Computed values

tetragonal Mg1 Mn1 Te2 (space group P$\bar{4}$m2, tetragonal)
functional: r²SCAN+rVV10
Λ$_{50}$ at 300 K (phonon BTE, r2SCAN): 232.0 nm
4ph scattering rate Γ$_{4ph}$ normalised by the total rate for heat-carrying modes at 300 K (BTE with r2SCAN force constants): 31.0 %

spinel magnesium thiochromite
functional: r²SCAN
Λ$_{50}$ at 300 K (phonon BTE, r2SCAN): 141.0 nm
4ph scattering rate Γ$_{4ph}$ normalised by the total rate for heat-carrying modes at 300 K (BTE with r2SCAN force constants): 4.5 %

rhombohedral Gd3 In1 O6 (space group R$\bar{3}$, rhombohedral)
functional: r²SCAN+rVV10
Λ$_{50}$ at 300 K (phonon BTE, r2SCAN): 121.7 nm
4ph scattering rate Γ$_{4ph}$ normalised by the total rate for heat-carrying modes at 300 K (BTE with r2SCAN force constants): 2.8 %

monoclinic Al1 O4 Ru1 (space group P2$_1$/c, monoclinic)
functional: r²SCAN
Λ$_{50}$ at 300 K (phonon BTE, r2SCAN): 66.2 nm
4ph scattering rate Γ$_{4ph}$ normalised by the total rate for heat-carrying modes at 300 K (BTE with r2SCAN force constants): 2.5 %